First-principles data

At the rev-vdW-DF2 level, solid Au(CNtBu)(CF3) (CF3 has SMILES F[C-](F)F) (disordered molecular crystal modeled as ordered, space group P21/c, 8 formula units in the primitive cell) (remark: the crystal's structure is less sure, from a coarse mesh) shows a ⟨Au–C⟩ of 2.014 Å, an intermolecular d$_{min}$(F···H) of 2.50 Å, an intermolecular d$_{min}$(F···C) of 3.20 Å, an intermolecular d$_{min}$(C···H) of 3.02 Å and a shortest intermolecular Au···Au distance of 3.14 Å.